Simulation summary

Task: estimate the r2SCAN meta-GGA result for TiTaVO6 (#102).
Answer: calculated density 6.40 g/cm3

Task: estimate the G0W0 with spin-orbit coupling result for BePtS2 (#131).
Answer: calculated electronic band gap 1.8 eV

Q: What does HSE06 hybrid DFT give for LaYZnGaGeAsO2 (R3m)?
A: The HSE06 conduction-band complexity factor is 7.5, the HSE06 electron effective mass along the lightest direction is 0.25 m₀, the effective mass m* of electrons along the axis of largest mass from the HSE06 hybrid functional is 2.00 m₀, the HSE06 minimum direct CB1–CB2 splitting near the CBM is 0.60 eV, the assured n-type complexity factor calculated with the HSE06 hybrid functional is 7.5 and the assured conduction-band density of states effective mass at the HSE06 level is 1.36 m₀.

Q: What does HSE06 hybrid DFT give for IrSiSe (#14) (carriers: electrons)?
A: The minimum direct CB1–CB2 splitting near the CBM (HSE06, up to 5 eV) is 0.17 eV.